compound; system; theory; remark; formation energy of a vacancy with respect to O2 at 0 K, without correction [eV]
MFM capacitor at V = 0 (film: Pca21 HfO2 (111), both electrodes: Ru (0001)); 6 cation planes thick, hcp Ru strained to fit the film, abrupt single-domain model, polarization counted from cubic fluorite, polarized from bottom to top, with one O vacancy just under cation plane 2 from the bottom (by its place in the cubic fluorite), on a site that is threefold in the bulk, one per 45 Å², neutral cell; LDA on r²SCAN+rVV10 geometries; "not checked against measurements; includes a local reversal of the film's polarization; the defect may be spread over several sites; includes a slide or shear of the stack"; 5.30